According to r2SCAN, gallium-site vanadium in 3C-gallium(III) phosphide (neutral charge state, spin magnetic moment 2 μ_B) has a distance of the vanadium atom from its nominal lattice position of 0.01 Å.
According to r2SCAN, zinc-site vanadium in wurtzite zinc(II) oxide (P63mc) (charge state +3) has a distance of the vanadium atom from its nominal lattice position of 0.02 Å.
According to r2SCAN, substitutional vanadium in diamond (carbon) (neutral charge state with 1 unpaired electron) (remark: rough, as its electronic state depends on the k-points) has a distance of the vanadium atom from its nominal lattice position of 0.01 Å.